First-principles data

trigonal AlLaGeN₂O₂ (P3m1) | PBEsol | CBM effective mass: 0.43 m_0
trigonal Zn₅CdSe₄Te₂ (P31m), +1.6% biaxial strain in the (0001) plane | LDA | CBM effective mass: 0.07 m_0
Al5P3As2 (C2) | HSE06 (remark: doubtful) | CBM effective mass: 0.31 m_0
tetragonal K₂BrI (P4/mmm) | PBEsol+D3 | CBM effective mass: 0.35 m_0
rhombohedral CdNaI₃ (R-3), +2% biaxial strain in the (0001) plane | PBEsol | CBM effective mass: 0.25 m_0
tetragonal Cu₂BaGeS₄ (I-42m) | AK13 | CBM effective mass: 0.36 m_0
monoclinic C₅H₅BO₄ (P2₁/c), -2.4% biaxial strain in the (001) plane | r2SCAN+D3(BJ)-ATM | CBM effective mass: 4.51 m_0
monoclinic Na₂Ge₂Se₅ (P2₁/c) | r2SCAN | CBM effective mass: 0.36 m_0
monoclinic AlYN₂ (C2/m) | r2SCAN | CBM effective mass: 0.39 m_0
NaLiNb2S4 (P-3m1) | PBEsol | CBM effective mass: 0.56 m_0
α-magnesium sesquicarbide | AM05 | CBM effective mass: 0.46 m_0
monoclinic ZnCd₂O₂Cl₂ (C2/m) | r2SCAN | CBM effective mass: 0.26 m_0
monoclinic TiCaK₂Se₄ (P2/m) | r2SCAN | CBM effective mass: 0.65 m_0
orthorhombic barium titanate (Amm2), +1.8% shear strain between [001] and [010] | WC | CBM effective mass: 0.78 m_0 [measured: unstrained BaTiO3 (phase not stated): electron mass = 10 m_e (smallest effective mass, slightly oxygen-deficient)]
Al4ZrTi2O12 (R-3), +3% uniaxial strain along [11-20] | r2SCAN | CBM effective mass: 2.66 m_0
rhombohedral Be₂SrNa₂F₈ (R-3m), +1.2% shear strain between [11-20] and [1-100] | r2SCAN | CBM effective mass: 0.57 m_0